Simulation summary

compound & system & method & remark & result \\
\hline
N vacancy near the interface of Si$_{3}$N$_{4}$ on the polar faces of GaN & amorphous Si$_{3}$N$_{4}$ on GaN(000-1) (N face), interface no. 2, 4.0 Å from the interface into the Si$_{3}$N$_{4}$, site with 3 Si nearest neighbours & r2SCAN & one site in one model; the defect moves or rebonds away from this site; the same calculation in HSE06 missed its lab check & effective correlation energy U (charge 0) -1.10 eV \\
gas-phase oxidative addition Ru(cymene) + NH3 → RuH(cymene)(NH2) & cymene: p-cymene & PBE0-D3(BJ)//ωB97X-D3(BJ) (ωB97X-V for some structures) & the same calculation in ωB97M-V missed its lab check on activation energies & activation enthalpy at 298 K (from separated reactants, singlet path) 14.5 kJ/mol \\
bare W(110) & reaction EtOH → OEt* + H* (by O-H scission; EtOH = ethanol), 1.13 nm² cell & RPBE//r2SCAN+rVV10 & not checked against measurements & reaction energy (from the separated reactants to the adsorbed products) -1.42 eV \\
Cl on O's site in a stack of amorphous HfO2 and amorphous SiO2 between TiN(001) electrodes with 1.7 more O per nm² & at interface 1 (electrode/amorphous HfO$_{2}$), 2.4 Å from the electrode's outer plane, bonded to 2 Hf and 1 Ti, 8.6×10¹³ per cm² & LAK & one site in one model; includes a wider rearrangement of the stack; not checked against measurements & formation energy at the electrode's Fermi level (against Cl2 molecules and O2 molecules) 4.88 eV \\